DFT results

We ran VASP (PBE) on MoC on 1.8 nm HfO2 and 0.4 nm SiO2, cap plane with 1 Al, oxygen plane with 3 N and found that its V_GS(th) is 0.112 V, its log10 of the gate leakage current density is -1.30 A/cm² and its effective workfunction is 4.30 eV.